First-principles data

r2SCAN+rVV10 run on Ir(111) surface carrying 15.7 adsorbed hydrogen atoms per nm², with no termination before adsorption, periodic surface cell, 0.76 nm² in area (remark: from a provisional projection) finished: ⟨ICOHP⟩ of intact Ir–Ir back bonds, before modification, surface Ir sites taking up 2 added H = -1.53 eV, mean ICOHP of the intact Ir–Ir back bonds after modification, for surface Ir bonded to 2 added H = -1.37 eV